Task: estimate the r2SCAN with HSE06's shift result for Si0.53Al0.25Zr0.22O0.805N0.714 glass (remark: a learned potential made the glass).
Answer: calculated Tauc gap 3.795 eV and refractive index at 633 nm 1.971

Task: estimate the r2SCAN with HSE06's shift result for (Ta2O5)0.385(ZrO2)0.462(La2O3)0.154 glass (remark: a learned potential made the glass).
Answer: calculated Tauc gap 4.839 eV and refractive index at 633 nm 2.124

Q: What does r2SCAN with HSE06's shift give for (HfO2)0.787(La2O3)0.093(TiO2)0.12 glass (remark: a learned potential made the glass)?
A: The calculated Tauc gap is 4.423 eV and the refractive index at 633 nm is 2.103.

Q: What does r2SCAN with HSE06's shift give for Sb26Te58Se16 glass (at.%) (remark: a learned potential made the glass; this method failed a lab check: Tauc gap, between like materials)?
A: The calculated Tauc gap is 0.600 eV.

Task: estimate the r2SCAN with HSE06's shift result for (Al2O3)0.562(HfO2)0.438 glass (remark: a learned potential made the glass).
Answer: calculated Tauc gap 5.774 eV and refractive index at 633 nm 1.823

Task: estimate the r2SCAN with HSE06's shift result for Ge17As48Te5S30 glass (at.%) (remark: a learned potential made the glass; this method failed a lab check: Tauc gap, between like materials).
Answer: calculated Tauc gap 1.176 eV

Task: estimate the r2SCAN with HSE06's shift result for (ZrO2)0.913(La2O3)0.087 glass (remark: a learned potential made the glass).
Answer: calculated Tauc gap 5.188 eV and refractive index at 633 nm 2.162

Task: estimate the r2SCAN with HSE06's shift result for Ge14As15Te5Se66 glass (at.%) (remark: a learned potential made the glass; this method failed a lab check: Tauc gap, between like materials).
Answer: calculated Tauc gap 1.648 eV

Q: What does r2SCAN with HSE06's shift give for (Al2O3)0.538(HfO2)0.246(SiO2)0.215 glass (remark: a learned potential made the glass)?
A: The calculated Tauc gap is 6.043 eV and the refractive index at 633 nm is 1.737.

Task: estimate the r2SCAN with HSE06's shift result for Ge20As8Te72 glass (at.%) (remark: a learned potential made the glass; this method failed a lab check: Tauc gap, between like materials).
Answer: calculated Tauc gap 0.650 eV

Task: estimate the r2SCAN with HSE06's shift result for (HfO2)0.798(Ta2O5)0.067(Al2O3)0.056(ZrO2)0.079 glass (remark: a learned potential made the glass).
Answer: calculated Tauc gap 5.075 eV and refractive index at 633 nm 2.077

Task: estimate the r2SCAN with HSE06's shift result for Ge21Si29Te11Se39 glass (at.%) (remark: a learned potential made the glass; this method failed a lab check: Tauc gap, between like materials).
Answer: calculated Tauc gap 1.338 eV

Q: What does r2SCAN with HSE06's shift give for (Ta2O5)0.626(SiO2)0.374 glass (remark: a learned potential made the glass)?
A: The calculated Tauc gap is 4.833 eV and the refractive index at 633 nm is 1.953.

Q: What does r2SCAN with HSE06's shift give for amorphous Zn16Te84 oxide (remark: a learned potential made the glass)?
A: The calculated Tauc gap is 3.739 eV and the refractive index at 633 nm is 2.152.

Task: estimate the r2SCAN with HSE06's shift result for (Al2O3)0.905(HfO2)0.095 glass (remark: a learned potential made the glass).
Answer: calculated Tauc gap 5.806 eV and refractive index at 633 nm 1.701

Task: estimate the r2SCAN with HSE06's shift result for As37Te35Se28 glass (at.%) (remark: a learned potential made the glass; this method failed a lab check: Tauc gap, between like materials).
Answer: calculated Tauc gap 0.946 eV

Q: What does r2SCAN with HSE06's shift give for (SiO2)0.52(GeO2)0.48 glass (remark: a learned potential made the glass)?
A: The calculated Tauc gap is 5.683 eV and the refractive index at 633 nm is 1.517.

Q: What does r2SCAN with HSE06's shift give for amorphous Si46Zr24Al19B11 oxynitride with 24% N (remark: a learned potential made the glass)?
A: The calculated Tauc gap is 4.128 eV and the refractive index at 633 nm is 1.825.

Task: estimate the r2SCAN with HSE06's shift result for (Al2O3)0.19(ZrO2)0.345(HfO2)0.321(TiO2)0.143 glass (remark: a learned potential made the glass).
Answer: calculated Tauc gap 4.305 eV and refractive index at 633 nm 2.055

Task: estimate the r2SCAN with HSE06's shift result for amorphous Si65Al35 oxide (remark: a learned potential made the glass).
Answer: calculated Tauc gap 6.469 eV and refractive index at 633 nm 1.509

Q: What does r2SCAN with HSE06's shift give for (Al2O3)0.587(TiO2)0.413 glass (remark: a learned potential made the glass)?
A: The calculated Tauc gap is 4.291 eV and the refractive index at 633 nm is 1.884.

Task: estimate the r2SCAN with HSE06's shift result for Ge45Te39Se16 glass (at.%) (remark: a learned potential made the glass; this method failed a lab check: Tauc gap, between like materials).
Answer: calculated Tauc gap 0.511 eV

Task: estimate the r2SCAN with HSE06's shift result for (SnO2)0.618(Ga2O3)0.212(WO3)0.17 glass (remark: a learned potential made the glass).
Answer: calculated Tauc gap 3.346 eV and refractive index at 633 nm 2.007

Q: What does r2SCAN with HSE06's shift give for amorphous Ge46Si17Se37 (remark: a learned potential made the glass; this method failed a lab check: Tauc gap, between like materials)?
A: The calculated Tauc gap is 0.891 eV.

Task: estimate the r2SCAN with HSE06's shift result for (ZrO2)0.494(SiO2)0.356(Ta2O5)0.149 glass (remark: a learned potential made the glass).
Answer: calculated Tauc gap 5.049 eV and refractive index at 633 nm 1.952

Task: estimate the r2SCAN with HSE06's shift result for (SiO2)0.734(MgO)0.202(B2O3)0.064 glass (remark: a learned potential made the glass).
Answer: calculated Tauc gap 6.876 eV and refractive index at 633 nm 1.509

Task: estimate the r2SCAN with HSE06's shift result for (TiO2)0.718(Ta2O5)0.16(Bi2O3)0.122 glass (remark: a learned potential made the glass).
Answer: calculated Tauc gap 4.029 eV and refractive index at 633 nm 2.301

Task: estimate the r2SCAN with HSE06's shift result for amorphous Hf90Mg10 oxynitride with 15% N (remark: a learned potential made the glass).
Answer: calculated Tauc gap 4.172 eV and refractive index at 633 nm 2.174

Task: estimate the r2SCAN with HSE06's shift result for amorphous Si68Al21B11 oxide (remark: a learned potential made the glass).
Answer: calculated Tauc gap 7.013 eV and refractive index at 633 nm 1.492

Task: estimate the r2SCAN with HSE06's shift result for amorphous Ti60Zr28Mg12 oxide (remark: a learned potential made the glass).
Answer: calculated Tauc gap 4.194 eV and refractive index at 633 nm 2.290

Q: What does r2SCAN with HSE06's shift give for Si0.6Al0.4O0.808N0.661 glass (remark: a learned potential made the glass)?
A: The calculated Tauc gap is 5.192 eV and the refractive index at 633 nm is 1.807.

Task: estimate the r2SCAN with HSE06's shift result for (SiO2)0.765(B2O3)0.191(Al2O3)0.043 glass (remark: a learned potential made the glass).
Answer: calculated Tauc gap 7.892 eV and refractive index at 633 nm 1.464